Relaxed structures from a DFT study of an adlayer of NH on Al/Cu-terminated η2-CuAl(001) (axes b < c < a)

They can include metastable forms and reference structures, such as a clean host or a free molecule. Learned potentials proposed many of the starting structures, and made any amorphous part.

A slab (Al60Cu55H10N10), relaxed in rev-vdW-DF2 with the first 80 atoms held:
135
Lattice="11.861 0 0 -5.7262 10.3872 0 0 0 27.5" pbc="T T F"
Al 3.222 1.439 6
Cu 5.719 1.651 6.026
Al -0.295 3.516 6
Cu 2.202 3.728 6.026
Al 8.048 5.594 6
Cu -1.315 5.806 6.026
Al 4.531 7.671 6
Cu 7.028 7.883 6.026
Al 1.013 9.749 6
Cu 3.511 9.961 6.026
Al 8.217 1.863 6.053
Al 4.699 3.94 6.053
Al 1.182 6.018 6.053
Al -2.335 8.095 6.053
Al 6.008 10.173 6.053
Cu 1.074 1.818 7.314
Cu 9.417 3.895 7.314
Cu 5.9 5.973 7.314
Cu 2.382 8.05 7.314
Cu -1.135 10.128 7.314
Cu 10.333 1.429 7.399
Cu 6.815 3.507 7.399
Cu 3.298 5.584 7.399
Cu -0.219 7.662 7.399
Cu -3.737 9.739 7.399
Al 5.745 1.694 8.638
Al 2.228 3.772 8.638
Al -1.29 5.849 8.638
Al 7.054 7.926 8.638
Al 3.536 10.004 8.638
Al 2.954 0.985 8.86
Al -0.563 3.063 8.86
Al 7.78 5.14 8.86
Al 4.263 7.217 8.86
Al 0.745 9.295 8.86
Al 0.163 0.276 9.083
Al 8.507 2.353 9.083
Al 4.989 4.431 9.083
Al 1.472 6.508 9.083
Al -2.046 8.586 9.083
Cu 7.436 0.541 10.321
Cu 3.919 2.618 10.321
Cu 0.401 4.696 10.321
Cu -3.116 6.773 10.321
Cu 5.227 8.851 10.321
Cu 4.834 0.152 10.406
Cu 1.317 2.229 10.406
Cu -2.201 4.307 10.406
Cu 6.143 6.384 10.406
Cu 2.625 8.462 10.406
Al 9.552 0.107 11.668
Cu 0.189 0.319 11.694
Al 2.686 0.531 11.72
Al 6.035 2.185 11.668
Cu 8.532 2.397 11.694
Al -0.832 2.608 11.72
Al 2.517 4.262 11.668
Cu 5.015 4.474 11.694
Al 7.512 4.686 11.72
Al -1 6.34 11.668
Cu 1.497 6.551 11.694
Al 3.995 6.763 11.72
Al -4.518 8.417 11.668
Cu -2.02 8.629 11.694
Al 0.477 8.841 11.72
Cu 7.404 0.486 12.982
Cu 3.886 2.564 12.982
Cu 0.369 4.641 12.982
Cu -3.148 6.718 12.982
Cu 5.195 8.796 12.982
Cu 4.802 0.097 13.067
Cu 1.284 2.175 13.067
Cu -2.233 4.252 13.067
Cu 6.111 6.33 13.067
Cu 2.593 8.407 13.067
Al 0.214 0.362 14.305
Al 8.557 2.44 14.305
Al 5.04 4.517 14.305
Al 1.523 6.595 14.305
Al -1.995 8.672 14.305
Al -1.291 5.922 14.438
Al 5.622 1.706 14.637
Al 2.241 3.825 14.615
Al 7.062 7.947 14.591
Al 0.767 9.242 14.578
Al -0.603 3.028 14.737
Al 7.8 5.154 14.713
Al 4.327 7.219 14.743
Al 3.628 9.923 14.65
Al 2.935 1.043 14.773
Cu 7.571 0.847 15.763
Cu 6.794 3.323 15.936
Cu 0.459 5.058 15.868
Cu -0.297 7.517 15.896
Cu -2.854 7.096 15.969
Cu -3.784 9.58 16.001
Cu 10.178 1.22 16.145
Cu 4.072 3.027 16.132
Cu 3.326 5.479 16.138
Cu 5.601 9.252 16.26
Cu 0.316 9.667 16.867
Cu 3.803 7.866 17.007
Cu 3.357 0.846 17.172
Al 0.627 0.931 17.162
Cu -0.612 3.214 17.216
Cu 7.941 5.201 17.176
Al 8.679 2.731 17.514
Al 1.931 3.848 17.493
Al -1.356 5.724 17.515
Al 5.491 4.627 17.611
Al 7.21 7.7 17.703
Al 2.7 10.243 17.756
Al 1.203 7.085 17.93
Al 5.986 1.627 17.979
Al -1.64 8.53 18.073
N 2.268 5.526 18.231
N 4.827 0.017 18.334
N 1.123 2.365 18.271
N -2.235 4.211 18.273
N 6.353 6.136 18.309
N 2.456 8.489 18.393
N 7.831 1.433 18.718
N 5.149 3.144 18.666
N -0.575 7.003 18.766
N -3.346 8.434 18.798
H 2.989 5.635 18.958
H 1.005 2.311 19.288
H -2.233 4.232 19.303
H 6.531 6.023 19.319
H 2.852 8.326 19.332
H 4.862 0.027 19.368
H -3.621 9.223 19.394
H 4.51 3.084 19.466
H 7.931 1.559 19.735
H -0.68 6.795 19.773

A slab (Al60Cu55H10N10), relaxed in rev-vdW-DF2 with the first 80 atoms held:
135
Lattice="11.861 0 0 -5.7262 10.3872 0 0 0 27.5" pbc="T T F"
Al 3.222 1.439 6
Cu 5.719 1.651 6.026
Al -0.295 3.516 6
Cu 2.202 3.728 6.026
Al 8.048 5.594 6
Cu -1.315 5.806 6.026
Al 4.531 7.671 6
Cu 7.028 7.883 6.026
Al 1.013 9.749 6
Cu 3.511 9.961 6.026
Al 8.217 1.863 6.053
Al 4.699 3.94 6.053
Al 1.182 6.018 6.053
Al -2.335 8.095 6.053
Al 6.008 10.173 6.053
Cu 1.074 1.818 7.314
Cu 9.417 3.895 7.314
Cu 5.9 5.973 7.314
Cu 2.382 8.05 7.314
Cu -1.135 10.128 7.314
Cu 10.333 1.429 7.399
Cu 6.815 3.507 7.399
Cu 3.298 5.584 7.399
Cu -0.219 7.662 7.399
Cu -3.737 9.739 7.399
Al 5.745 1.694 8.638
Al 2.228 3.772 8.638
Al -1.29 5.849 8.638
Al 7.054 7.926 8.638
Al 3.536 10.004 8.638
Al 2.954 0.985 8.86
Al -0.563 3.063 8.86
Al 7.78 5.14 8.86
Al 4.263 7.217 8.86
Al 0.745 9.295 8.86
Al 0.163 0.276 9.083
Al 8.507 2.353 9.083
Al 4.989 4.431 9.083
Al 1.472 6.508 9.083
Al -2.046 8.586 9.083
Cu 7.436 0.541 10.321
Cu 3.919 2.618 10.321
Cu 0.401 4.696 10.321
Cu -3.116 6.773 10.321
Cu 5.227 8.851 10.321
Cu 4.834 0.152 10.406
Cu 1.317 2.229 10.406
Cu -2.201 4.307 10.406
Cu 6.143 6.384 10.406
Cu 2.625 8.462 10.406
Al 9.552 0.107 11.668
Cu 0.189 0.319 11.694
Al 2.686 0.531 11.72
Al 6.035 2.185 11.668
Cu 8.532 2.397 11.694
Al -0.832 2.608 11.72
Al 2.517 4.262 11.668
Cu 5.015 4.474 11.694
Al 7.512 4.686 11.72
Al -1 6.34 11.668
Cu 1.497 6.551 11.694
Al 3.995 6.763 11.72
Al -4.518 8.417 11.668
Cu -2.02 8.629 11.694
Al 0.477 8.841 11.72
Cu 7.404 0.486 12.982
Cu 3.886 2.564 12.982
Cu 0.369 4.641 12.982
Cu -3.148 6.718 12.982
Cu 5.195 8.796 12.982
Cu 4.802 0.097 13.067
Cu 1.284 2.175 13.067
Cu -2.233 4.252 13.067
Cu 6.111 6.33 13.067
Cu 2.593 8.407 13.067
Al 0.214 0.362 14.305
Al 8.557 2.44 14.305
Al 5.04 4.517 14.305
Al 1.523 6.595 14.305
Al -1.995 8.672 14.305
Al -1.284 5.894 14.49
Al 5.677 1.728 14.612
Al 2.277 3.774 14.604
Al 7.102 7.948 14.59
Al 0.678 9.289 14.575
Al 3.605 9.941 14.589
Al -0.571 3.055 14.696
Al 7.771 5.137 14.72
Al 2.942 1.012 14.772
Al 4.304 7.257 14.825
Cu 7.657 0.807 15.767
Cu 0.558 5.013 15.885
Cu -0.265 7.508 15.926
Cu 10.234 1.27 15.964
Cu -2.789 7.116 16.032
Cu 3.258 5.455 16.103
Cu 5.5 9.209 16.055
Cu -3.866 9.622 16.066
Cu 4.198 3.025 16.207
Cu 6.794 3.219 16.155
Cu 1.447 9.044 16.79
Al 5.634 5.204 17.002
Cu 3.605 0.775 17.085
Cu 8.151 5.07 17.118
Cu -0.479 3.129 17.162
Cu 4.304 7.467 17.36
Al 8.839 2.597 17.546
Al 2.104 3.57 17.498
Al -1.206 5.66 17.54
Al 0.337 0.635 17.656
Al 6.383 0.913 17.775
Al 7.483 7.8 17.797
Al 1.394 6.837 17.924
Al 3.501 10.151 17.986
N 2.4 5.284 18.236
N 6.042 6.618 18.208
Al -1.399 8.48 18.17
N 1.057 2.254 18.306
N -2.196 4.187 18.27
N 2.648 8.363 18.298
N -0.802 10.304 18.427
N 8.066 1.231 18.723
N 5.205 10.161 18.713
N -0.345 6.887 18.796
H 3.174 5.384 18.908
N -3.07 8.227 18.993
H 5.965 6.399 19.211
H 4.574 0.23 19.346
H 0.875 2.387 19.31
H -2.259 4.243 19.297
H 2.508 8.453 19.321
H 5.446 9.556 19.506
H 8.122 1.361 19.744
H -0.42 6.653 19.8
H -3.087 7.937 19.978

A slab (Al60Cu55H11N11), relaxed in rev-vdW-DF2 with the first 80 atoms held:
137
Lattice="11.861 0 0 -5.7262 10.3872 0 0 0 27.5" pbc="T T F"
Al 3.222 1.439 6
Cu 5.719 1.651 6.026
Al -0.295 3.516 6
Cu 2.202 3.728 6.026
Al 8.048 5.594 6
Cu -1.315 5.806 6.026
Al 4.531 7.671 6
Cu 7.028 7.883 6.026
Al 1.013 9.749 6
Cu 3.511 9.961 6.026
Al 8.217 1.863 6.053
Al 4.699 3.94 6.053
Al 1.182 6.018 6.053
Al -2.335 8.095 6.053
Al 6.008 10.173 6.053
Cu 1.074 1.818 7.314
Cu 9.417 3.895 7.314
Cu 5.9 5.973 7.314
Cu 2.382 8.05 7.314
Cu -1.135 10.128 7.314
Cu 10.333 1.429 7.399
Cu 6.815 3.507 7.399
Cu 3.298 5.584 7.399
Cu -0.219 7.662 7.399
Cu -3.737 9.739 7.399
Al 5.745 1.694 8.638
Al 2.228 3.772 8.638
Al -1.29 5.849 8.638
Al 7.054 7.926 8.638
Al 3.536 10.004 8.638
Al 2.954 0.985 8.86
Al -0.563 3.063 8.86
Al 7.78 5.14 8.86
Al 4.263 7.217 8.86
Al 0.745 9.295 8.86
Al 0.163 0.276 9.083
Al 8.507 2.353 9.083
Al 4.989 4.431 9.083
Al 1.472 6.508 9.083
Al -2.046 8.586 9.083
Cu 7.436 0.541 10.321
Cu 3.919 2.618 10.321
Cu 0.401 4.696 10.321
Cu -3.116 6.773 10.321
Cu 5.227 8.851 10.321
Cu 4.834 0.152 10.406
Cu 1.317 2.229 10.406
Cu -2.201 4.307 10.406
Cu 6.143 6.384 10.406
Cu 2.625 8.462 10.406
Al 9.552 0.107 11.668
Cu 0.189 0.319 11.694
Al 2.686 0.531 11.72
Al 6.035 2.185 11.668
Cu 8.532 2.397 11.694
Al -0.832 2.608 11.72
Al 2.517 4.262 11.668
Cu 5.015 4.474 11.694
Al 7.512 4.686 11.72
Al -1 6.34 11.668
Cu 1.497 6.551 11.694
Al 3.995 6.763 11.72
Al -4.518 8.417 11.668
Cu -2.02 8.629 11.694
Al 0.477 8.841 11.72
Cu 7.404 0.486 12.982
Cu 3.886 2.564 12.982
Cu 0.369 4.641 12.982
Cu -3.148 6.718 12.982
Cu 5.195 8.796 12.982
Cu 4.802 0.097 13.067
Cu 1.284 2.175 13.067
Cu -2.233 4.252 13.067
Cu 6.111 6.33 13.067
Cu 2.593 8.407 13.067
Al 0.214 0.362 14.305
Al 8.557 2.44 14.305
Al 5.04 4.517 14.305
Al 1.523 6.595 14.305
Al -1.995 8.672 14.305
Al 5.775 1.776 14.42
Al 7.796 5.095 14.53
Al -1.208 5.871 14.511
Al 2.211 3.793 14.64
Al 3.54 10.008 14.648
Al 2.968 0.977 14.699
Al 4.299 7.194 14.736
Al 7.019 7.844 14.696
Al 0.733 9.299 14.685
Al -0.529 3.107 14.835
Cu 7.492 0.933 15.895
Cu 4.184 2.886 15.905
Cu 6.748 3.39 15.913
Cu -2.865 7.042 15.923
Cu -3.756 9.541 15.943
Cu -0.407 7.58 15.959
Cu 10.28 1.303 16.117
Cu 0.584 5.029 16.113
Cu 5.439 9.25 16.096
Cu 3.143 5.487 16.156
Cu -2.28 4.434 16.28
Cu 7.131 5.715 16.699
Cu 3.758 7.719 17.003
Cu 3.116 1.02 17.179
Cu 0.585 9.522 17.154
Al 5.647 1.601 17.526
Al 2.304 3.459 17.497
Al -1.911 8.937 17.539
Al 3.061 10.111 17.545
Al 0.68 0.384 17.66
Al 1.186 7.069 17.696
Al 8.242 2.886 18.047
Al 5.459 4.472 18.109
N 4.753 0.072 18.277
N 1.474 1.977 18.291
N 3.595 4.586 18.303
Al -1.676 6.069 18.261
Al 7.288 7.725 18.289
N 2.384 8.469 18.294
N 9.25 1.312 18.371
N 9.472 4.309 18.4
N 6.501 6.015 18.613
H -1.538 3.78 18.66
N 6.402 2.882 18.791
N 0.09 6.155 18.846
N -2.685 7.651 18.799
N 6.477 9.315 18.758
H 3.291 5.263 19.017
H 9.957 1.365 19.116
H 7.245 5.559 19.174
H 4.776 0.071 19.307
H 1.627 1.936 19.309
H 2.519 8.426 19.317
H 5.773 9.296 19.504
H 0.376 5.62 19.672
H 6.321 2.686 19.805
H -2.539 7.875 19.798

A slab (Al60Cu55H11N11), relaxed in rev-vdW-DF2 with the first 80 atoms held:
137
Lattice="11.861 0 0 -5.7262 10.3872 0 0 0 27.5" pbc="T T F"
Al 3.222 1.439 6
Cu 5.719 1.651 6.026
Al -0.295 3.516 6
Cu 2.202 3.728 6.026
Al 8.048 5.594 6
Cu -1.315 5.806 6.026
Al 4.531 7.671 6
Cu 7.028 7.883 6.026
Al 1.013 9.749 6
Cu 3.511 9.961 6.026
Al 8.217 1.863 6.053
Al 4.699 3.94 6.053
Al 1.182 6.018 6.053
Al -2.335 8.095 6.053
Al 6.008 10.173 6.053
Cu 1.074 1.818 7.314
Cu 9.417 3.895 7.314
Cu 5.9 5.973 7.314
Cu 2.382 8.05 7.314
Cu -1.135 10.128 7.314
Cu 10.333 1.429 7.399
Cu 6.815 3.507 7.399
Cu 3.298 5.584 7.399
Cu -0.219 7.662 7.399
Cu -3.737 9.739 7.399
Al 5.745 1.694 8.638
Al 2.228 3.772 8.638
Al -1.29 5.849 8.638
Al 7.054 7.926 8.638
Al 3.536 10.004 8.638
Al 2.954 0.985 8.86
Al -0.563 3.063 8.86
Al 7.78 5.14 8.86
Al 4.263 7.217 8.86
Al 0.745 9.295 8.86
Al 0.163 0.276 9.083
Al 8.507 2.353 9.083
Al 4.989 4.431 9.083
Al 1.472 6.508 9.083
Al -2.046 8.586 9.083
Cu 7.436 0.541 10.321
Cu 3.919 2.618 10.321
Cu 0.401 4.696 10.321
Cu -3.116 6.773 10.321
Cu 5.227 8.851 10.321
Cu 4.834 0.152 10.406
Cu 1.317 2.229 10.406
Cu -2.201 4.307 10.406
Cu 6.143 6.384 10.406
Cu 2.625 8.462 10.406
Al 9.552 0.107 11.668
Cu 0.189 0.319 11.694
Al 2.686 0.531 11.72
Al 6.035 2.185 11.668
Cu 8.532 2.397 11.694
Al -0.832 2.608 11.72
Al 2.517 4.262 11.668
Cu 5.015 4.474 11.694
Al 7.512 4.686 11.72
Al -1 6.34 11.668
Cu 1.497 6.551 11.694
Al 3.995 6.763 11.72
Al -4.518 8.417 11.668
Cu -2.02 8.629 11.694
Al 0.477 8.841 11.72
Cu 7.404 0.486 12.982
Cu 3.886 2.564 12.982
Cu 0.369 4.641 12.982
Cu -3.148 6.718 12.982
Cu 5.195 8.796 12.982
Cu 4.802 0.097 13.067
Cu 1.284 2.175 13.067
Cu -2.233 4.252 13.067
Cu 6.111 6.33 13.067
Cu 2.593 8.407 13.067
Al 0.214 0.362 14.305
Al 8.557 2.44 14.305
Al 5.04 4.517 14.305
Al 1.523 6.595 14.305
Al -1.995 8.672 14.305
Al -1.252 5.913 14.398
Al 2.236 3.834 14.582
Al 7.104 7.964 14.582
Al 0.745 9.293 14.646
Al 2.913 1.02 14.743
Al 5.642 1.658 14.673
Al -0.578 3.062 14.686
Al 7.786 5.127 14.686
Al 4.313 7.198 14.743
Al 3.554 9.896 14.673
Cu 7.62 0.853 15.874
Cu 10.156 1.318 15.929
Cu 6.803 3.298 15.928
Cu 0.475 5.058 15.871
Cu -2.835 7.013 15.871
Cu -0.308 7.513 15.871
Cu 4.061 3.038 16.076
Cu 5.526 9.179 16.076
Cu 3.303 5.439 16.153
Cu -3.865 9.672 16.153
Cu 3.674 0.836 17.026
Cu 3.785 7.776 17.026
Cu 0.805 9.401 17.052
Cu -0.629 3.231 17.155
Cu 7.958 5.164 17.155
Al 1.91 3.686 17.449
Al 7.13 7.606 17.45
Al 8.711 2.7 17.492
Al -1.373 5.709 17.485
Al -0.01 0.805 17.649
Al 5.535 4.534 17.647
Al 1.186 6.964 17.885
Al -1.511 8.555 17.886
Al 6.118 1.528 18.03
Al 3.211 10.251 18.031
N -2.257 4.212 18.249
N 2.23 5.398 18.201
N -3.386 8.713 18.203
N 0.994 2.276 18.279
N 6.338 6.123 18.279
N 2.386 8.476 18.311
N -0.765 10.336 18.312
N 7.946 1.405 18.728
N 5.284 3.058 18.723
N -0.616 6.99 18.742
N 4.952 10.262 18.724
H 2.94 5.499 18.942
H -3.641 9.383 18.943
H 4.803 0.008 19.335
H 0.876 2.405 19.295
H -2.254 4.217 19.278
H 6.509 6.081 19.294
H 2.514 8.365 19.334
H 4.625 2.981 19.505
H 5.203 9.651 19.509
H 8.063 1.604 19.733
H -0.727 6.803 19.752

A slab (Al60Cu55H11N11), relaxed in rev-vdW-DF2 with the first 80 atoms held:
137
Lattice="11.861 0 0 -5.7262 10.3872 0 0 0 27.5" pbc="T T F"
Al 3.222 1.439 6
Cu 5.719 1.651 6.026
Al -0.295 3.516 6
Cu 2.202 3.728 6.026
Al 8.048 5.594 6
Cu -1.315 5.806 6.026
Al 4.531 7.671 6
Cu 7.028 7.883 6.026
Al 1.013 9.749 6
Cu 3.511 9.961 6.026
Al 8.217 1.863 6.053
Al 4.699 3.94 6.053
Al 1.182 6.018 6.053
Al -2.335 8.095 6.053
Al 6.008 10.173 6.053
Cu 1.074 1.818 7.314
Cu 9.417 3.895 7.314
Cu 5.9 5.973 7.314
Cu 2.382 8.05 7.314
Cu -1.135 10.128 7.314
Cu 10.333 1.429 7.399
Cu 6.815 3.507 7.399
Cu 3.298 5.584 7.399
Cu -0.219 7.662 7.399
Cu -3.737 9.739 7.399
Al 5.745 1.694 8.638
Al 2.228 3.772 8.638
Al -1.29 5.849 8.638
Al 7.054 7.926 8.638
Al 3.536 10.004 8.638
Al 2.954 0.985 8.86
Al -0.563 3.063 8.86
Al 7.78 5.14 8.86
Al 4.263 7.217 8.86
Al 0.745 9.295 8.86
Al 0.163 0.276 9.083
Al 8.507 2.353 9.083
Al 4.989 4.431 9.083
Al 1.472 6.508 9.083
Al -2.046 8.586 9.083
Cu 7.436 0.541 10.321
Cu 3.919 2.618 10.321
Cu 0.401 4.696 10.321
Cu -3.116 6.773 10.321
Cu 5.227 8.851 10.321
Cu 4.834 0.152 10.406
Cu 1.317 2.229 10.406
Cu -2.201 4.307 10.406
Cu 6.143 6.384 10.406
Cu 2.625 8.462 10.406
Al 9.552 0.107 11.668
Cu 0.189 0.319 11.694
Al 2.686 0.531 11.72
Al 6.035 2.185 11.668
Cu 8.532 2.397 11.694
Al -0.832 2.608 11.72
Al 2.517 4.262 11.668
Cu 5.015 4.474 11.694
Al 7.512 4.686 11.72
Al -1 6.34 11.668
Cu 1.497 6.551 11.694
Al 3.995 6.763 11.72
Al -4.518 8.417 11.668
Cu -2.02 8.629 11.694
Al 0.477 8.841 11.72
Cu 7.404 0.486 12.982
Cu 3.886 2.564 12.982
Cu 0.369 4.641 12.982
Cu -3.148 6.718 12.982
Cu 5.195 8.796 12.982
Cu 4.802 0.097 13.067
Cu 1.284 2.175 13.067
Cu -2.233 4.252 13.067
Cu 6.111 6.33 13.067
Cu 2.593 8.407 13.067
Al 0.214 0.362 14.305
Al 8.557 2.44 14.305
Al 5.04 4.517 14.305
Al 1.523 6.595 14.305
Al -1.995 8.672 14.305
Al -1.253 5.901 14.427
Al 5.734 1.793 14.49
Al 2.263 3.757 14.63
Al 7.092 7.959 14.596
Al 0.698 9.295 14.55
Al -0.581 3.06 14.695
Al 7.771 5.135 14.657
Al 3.5 9.914 14.689
Al 2.976 1.028 14.845
Al 4.295 7.238 14.843
Cu 7.558 0.891 15.902
Cu 10.167 1.299 15.943
Cu 0.51 5.044 15.882
Cu -2.822 7.009 15.902
Cu -0.307 7.534 15.89
Cu 6.821 3.319 15.968
Cu 4.15 2.941 16.115
Cu 3.321 5.388 16.129
Cu 5.489 9.182 16.061
Cu -3.827 9.616 16.15
Cu 4.986 0.268 16.315
Cu 1.345 9.1 16.814
Cu 8.099 5.085 17.094
Cu -0.593 3.204 17.171
Al 1.957 3.643 17.446
Cu 4.338 7.399 17.399
Al 8.755 2.632 17.531
Al -1.306 5.707 17.514
Al 7.216 7.527 17.495
Al 0.089 0.758 17.602
Al 5.641 4.515 17.731
Al 1.297 6.867 17.898
Al -1.443 8.604 18.025
Al 3.366 10.162 18.003
N 2.318 5.318 18.233
Al 6.142 1.444 18.307
N 1.054 2.231 18.26
N -2.217 4.187 18.265
N 5.939 6.337 18.298
N 2.547 8.376 18.295
N -3.353 8.688 18.255
N -0.835 10.386 18.42
H 4.019 0.492 18.68
N 5.095 10.173 18.694
N 8.032 1.284 18.761
N -0.51 6.994 18.756
N 5.41 3.074 18.861
H 3.025 5.403 18.977
H -3.645 9.336 19.004
H 0.94 2.338 19.278
H -2.244 4.215 19.294
H 5.948 6.398 19.329
H 2.356 8.473 19.312
H 5.349 9.599 19.505
H 4.824 3.076 19.703
H 8.223 1.451 19.763
H -0.595 6.813 19.772

A slab (Al60Cu55H12N12), relaxed in rev-vdW-DF2 with the first 80 atoms held:
139
Lattice="11.861 0 0 -5.7262 10.3872 0 0 0 27.5" pbc="T T F"
Al 3.222 1.439 6
Cu 5.719 1.651 6.026
Al -0.295 3.516 6
Cu 2.202 3.728 6.026
Al 8.048 5.594 6
Cu -1.315 5.806 6.026
Al 4.531 7.671 6
Cu 7.028 7.883 6.026
Al 1.013 9.749 6
Cu 3.511 9.961 6.026
Al 8.217 1.863 6.053
Al 4.699 3.94 6.053
Al 1.182 6.018 6.053
Al -2.335 8.095 6.053
Al 6.008 10.173 6.053
Cu 1.074 1.818 7.314
Cu 9.417 3.895 7.314
Cu 5.9 5.973 7.314
Cu 2.382 8.05 7.314
Cu -1.135 10.128 7.314
Cu 10.333 1.429 7.399
Cu 6.815 3.507 7.399
Cu 3.298 5.584 7.399
Cu -0.219 7.662 7.399
Cu -3.737 9.739 7.399
Al 5.745 1.694 8.638
Al 2.228 3.772 8.638
Al -1.29 5.849 8.638
Al 7.054 7.926 8.638
Al 3.536 10.004 8.638
Al 2.954 0.985 8.86
Al -0.563 3.063 8.86
Al 7.78 5.14 8.86
Al 4.263 7.217 8.86
Al 0.745 9.295 8.86
Al 0.163 0.276 9.083
Al 8.507 2.353 9.083
Al 4.989 4.431 9.083
Al 1.472 6.508 9.083
Al -2.046 8.586 9.083
Cu 7.436 0.541 10.321
Cu 3.919 2.618 10.321
Cu 0.401 4.696 10.321
Cu -3.116 6.773 10.321
Cu 5.227 8.851 10.321
Cu 4.834 0.152 10.406
Cu 1.317 2.229 10.406
Cu -2.201 4.307 10.406
Cu 6.143 6.384 10.406
Cu 2.625 8.462 10.406
Al 9.552 0.107 11.668
Cu 0.189 0.319 11.694
Al 2.686 0.531 11.72
Al 6.035 2.185 11.668
Cu 8.532 2.397 11.694
Al -0.832 2.608 11.72
Al 2.517 4.262 11.668
Cu 5.015 4.474 11.694
Al 7.512 4.686 11.72
Al -1 6.34 11.668
Cu 1.497 6.551 11.694
Al 3.995 6.763 11.72
Al -4.518 8.417 11.668
Cu -2.02 8.629 11.694
Al 0.477 8.841 11.72
Cu 7.404 0.486 12.982
Cu 3.886 2.564 12.982
Cu 0.369 4.641 12.982
Cu -3.148 6.718 12.982
Cu 5.195 8.796 12.982
Cu 4.802 0.097 13.067
Cu 1.284 2.175 13.067
Cu -2.233 4.252 13.067
Cu 6.111 6.33 13.067
Cu 2.593 8.407 13.067
Al 0.214 0.362 14.305
Al 8.557 2.44 14.305
Al 5.04 4.517 14.305
Al 1.523 6.595 14.305
Al -1.995 8.672 14.305
Al 3.537 10.084 14.5
Al 2.929 0.88 14.59
Al -0.533 3.038 14.592
Al 7.022 7.944 14.64
Al 5.631 1.644 14.694
Al 2.382 3.614 14.695
Al 7.768 5.134 14.689
Al -1.3 5.808 14.686
Al 4.262 7.263 14.685
Al 0.775 9.286 14.791
Cu 6.747 3.332 15.789
Cu 0.698 5.031 15.827
Cu 3.173 5.527 15.919
Cu -3.036 6.972 15.948
Cu 5.38 9.287 15.935
Cu 7.707 0.922 15.971
Cu 10.278 1.35 15.961
Cu -0.544 7.654 16.225
Cu -3.708 9.432 16.277
Cu 4.233 3.228 16.378
Cu 2.531 1.453 16.826
Al -1.288 10.195 16.767
Cu -0.878 3.608 16.857
Cu 4.336 7.424 17.093
Cu 7.909 4.865 17.257
Cu 1.024 9.479 17.28
Al 3.532 9.853 17.512
Al 1.683 3.747 17.614
Al 1.678 6.658 17.801
Al 0.04 0.526 17.931
Al 6.105 2.189 17.979
Al 7.044 7.447 18.063
N 5.463 0.426 18.236
Al 4.285 5.136 18.225
Al -1.649 5.779 18.243
N -0.17 6.912 18.237
N 2.492 8.374 18.218
N 1.265 2.002 18.295
Al 9.446 2.393 18.284
N -4.688 9.319 18.325
N 7.703 3.02 18.493
N 4.745 3.35 18.509
N 5.436 6.589 18.637
N -3.387 6.342 18.677
N 10.124 0.648 18.843
N -1.437 3.976 18.789
N 2.396 5.124 18.804
H -0.301 7.727 18.853
H -3.884 9.53 18.938
H 4.015 2.86 19.043
H 5.176 0.162 19.187
H 1.727 1.826 19.203
H 2.514 8.468 19.248
H -0.564 3.81 19.307
H 7.575 3.514 19.391
H 5.136 7.073 19.498
H 8.177 5.883 19.554
H 10.083 0.394 19.845
H 2.181 5.038 19.812
